HSE run on Ca6Co3ScO12 (C2) finished: high-frequency dielectric constant = 4.37, optical index n = 2.09, double refraction = 0.268, electronic zero-frequency reflectivity R(0) = 0.124, electronic part of the polarisability (αel) = 31.5 Å³ per formula unit
HSE run on FeO5ScSr2 (Cmc21, no. 36) finished: high-frequency dielectric constant = 3.96, optical index n = 1.99, double refraction = 0.085, electronic zero-frequency reflectivity R(0) = 0.110, electronic part of the polarisability (αel) = 14.3 Å³ per formula unit
HSE run on lithium hexahydridoplatinate(IV) (Li2PtH6) (Fm-3m, no. 225) finished: high-frequency dielectric constant = 3.82, optical index n = 1.95, double refraction = 0.000, electronic zero-frequency reflectivity R(0) = 0.104, electronic part of the polarisability (αel) = 8.67 Å³ per formula unit
HSE run on Zn4MnTe5 (Cm) finished: high-frequency dielectric constant = 7.08, optical index n = 2.66, double refraction = 0.006, electronic zero-frequency reflectivity R(0) = 0.206, electronic part of the polarisability (αel) = 45.8 Å³ per formula unit
HSE run on thiospinel Co2MnS4 finished: high-frequency dielectric constant = 9.83, optical index n = 3.14, double refraction = 0.000, electronic zero-frequency reflectivity R(0) = 0.267, electronic part of the polarisability (αel) = 20.0 Å³ per formula unit
r²SCAN run on Ba3Lu4O9 (R32, no. 155) finished: high-frequency dielectric constant = 4.03, optical index n = 2.01, double refraction = 0.044, electronic zero-frequency reflectivity R(0) = 0.112, electronic part of the polarisability (αel) = 31.0 Å³ per formula unit, largest ωLO among the polar modes = 690 cm^-1
HSE run on AgF3Pd (P21/m, no. 11) finished: high-frequency dielectric constant = 3.53, optical index n = 1.88, double refraction = 0.148, electronic zero-frequency reflectivity R(0) = 0.093, electronic part of the polarisability (αel) = 7.69 Å³ per formula unit
r²SCAN and r²SCAN+rVV10 run on Ba2P2Zn (Cmc21, no. 36) finished: high-frequency dielectric constant = 8.76, phonon contribution to the static permittivity = 8.46, optical index n = 2.96, double refraction = 0.221, electronic zero-frequency reflectivity R(0) = 0.245, electronic part of the polarisability (αel) = 25.5 Å³ per formula unit
r²SCAN run on BaGa4O7 (C2/c, no. 15) finished: high-frequency dielectric constant = 3.15, phonon contribution to the static permittivity = 6.03, optical index n = 1.78, double refraction = 0.040, electronic zero-frequency reflectivity R(0) = 0.078, electronic part of the polarisability (αel) = 17.9 Å³ per formula unit
r²SCAN and HSE06 run on silver(II) disulfate (AgS2O7) (P-1, no. 2) finished: high-frequency dielectric constant = 3.30, phonon contribution to the static permittivity = 4.01, optical index n = 1.82, double refraction = 0.494, electronic zero-frequency reflectivity R(0) = 0.084, electronic part of the polarisability (αel) = 15.8 Å³ per formula unit
HSE run on cubic terbium sesquioxide finished: high-frequency dielectric constant = 3.62, optical index n = 1.90, double refraction = 0.000, electronic zero-frequency reflectivity R(0) = 0.097, electronic part of the polarisability (αel) = 8.46 Å³ per formula unit [measured: electronic permittivity 4.5 (cubic C-type), refractive index 1.964 (at 589 nm, only one index listed)]
r²SCAN run on GeO6Ti2 (Ibam, no. 72) (remark: has imaginary modes) finished: high-frequency dielectric constant = 3.13, optical index n = 1.77, double refraction = 0.032, electronic zero-frequency reflectivity R(0) = 0.077, electronic part of the polarisability (αel) = 15.4 Å³ per formula unit, largest ωLO among the polar modes = 1033 cm^-1
r²SCAN and r²SCAN+rVV10 run on AlBa2ScTe5 (Cmc21, no. 36) finished: high-frequency dielectric constant = 7.19, phonon contribution to the static permittivity = 6.97, optical index n = 2.68, double refraction = 0.140, electronic zero-frequency reflectivity R(0) = 0.209, electronic part of the polarisability (αel) = 49.7 Å³ per formula unit
r²SCAN and r²SCAN+rVV10 run on PS2ScSe2 (P-1, no. 2) finished: high-frequency dielectric constant = 6.14, phonon contribution to the static permittivity = 3.09, optical index n = 2.48, double refraction = 0.530, electronic zero-frequency reflectivity R(0) = 0.181, electronic part of the polarisability (αel) = 21.7 Å³ per formula unit
r²SCAN and HSE06 run on BaCuO8S2 (P-1, no. 2) finished: high-frequency dielectric constant = 2.83, phonon contribution to the static permittivity = 5.00, optical index n = 1.68, double refraction = 0.087, electronic zero-frequency reflectivity R(0) = 0.065, electronic part of the polarisability (αel) = 13.8 Å³ per formula unit
HSE run on Cr2O8Zr (Pmn21, no. 31) finished: high-frequency dielectric constant = 3.45, optical index n = 1.86, double refraction = 0.107, electronic zero-frequency reflectivity R(0) = 0.090, electronic part of the polarisability (αel) = 20.5 Å³ per formula unit
r²SCAN and r²SCAN+rVV10 run on HfP2S6 (R3, no. 146) finished: high-frequency dielectric constant = 5.85, phonon contribution to the static permittivity = 3.07, optical index n = 2.42, double refraction = 0.467, electronic zero-frequency reflectivity R(0) = 0.172, electronic part of the polarisability (αel) = 30.9 Å³ per formula unit
HSE run on Co(N2H5)2(SO4)2 (P-1) finished: high-frequency dielectric constant = 2.58, optical index n = 1.60, double refraction = 0.031, electronic zero-frequency reflectivity R(0) = 0.054, electronic part of the polarisability (αel) = 17.2 Å³ per formula unit
r²SCAN run on ZnGaON (Pca21) finished: high-frequency dielectric constant = 4.84, phonon contribution to the static permittivity = 4.86, optical index n = 2.20, double refraction = 0.061, electronic zero-frequency reflectivity R(0) = 0.141, electronic part of the polarisability (αel) = 6.22 Å³ per formula unit
r²SCAN run on B2BiO6Sc (R-3, no. 148) finished: high-frequency dielectric constant = 4.13, phonon contribution to the static permittivity = 15.9, optical index n = 2.03, double refraction = 0.104, electronic zero-frequency reflectivity R(0) = 0.116, electronic part of the polarisability (αel) = 13.9 Å³ per formula unit
r²SCAN and HSE06 run on B4CuEr2O10 (P21/c, no. 14) finished: high-frequency dielectric constant = 3.46, phonon contribution to the static permittivity = 6.43, optical index n = 1.86, double refraction = 0.053, electronic zero-frequency reflectivity R(0) = 0.090, electronic part of the polarisability (αel) = 16.3 Å³ per formula unit
r²SCAN and r²SCAN+rVV10 run on chalcopyrite LiInTe2 (I-42d) finished: high-frequency dielectric constant = 6.43, phonon contribution to the static permittivity = 2.61, optical index n = 2.54, double refraction = 0.081, electronic zero-frequency reflectivity R(0) = 0.189, electronic part of the polarisability (αel) = 20.1 Å³ per formula unit
r²SCAN and r²SCAN+rVV10 run on Sr3TeS2 (P-3m1) finished: high-frequency dielectric constant = 4.77, phonon contribution to the static permittivity = 5.81, optical index n = 2.18, double refraction = 0.023, electronic zero-frequency reflectivity R(0) = 0.138, electronic part of the polarisability (αel) = 24.1 Å³ per formula unit
HSE run on aluminium titanate (Al2TiO5) (Cmc21, no. 36) finished: high-frequency dielectric constant = 3.61, optical index n = 1.90, double refraction = 0.061, electronic zero-frequency reflectivity R(0) = 0.096, electronic part of the polarisability (αel) = 9.06 Å³ per formula unit [measured: Al2TiO5 (orthorhombic, Cmcm): refractive index 1.98 (at 589 nm, least principal value)]